{"formula": "wurtzite GaN", "sg": "#186", "case": "gadolinium substitutional on gallium (Gd_Ga), charge-neutral", "xc": "hybrid DFT (HSE06)", "remark": "from a small supercell, whose images affect the defect strongly", "on-site force constant of Gd (softest direction) [eV/Å²]": 19.1, "on-site force constant of Gd (intermediate direction) [eV/Å²]": 22.6, "on-site force constant of Gd (stiffest direction) [eV/Å²]": 22.6}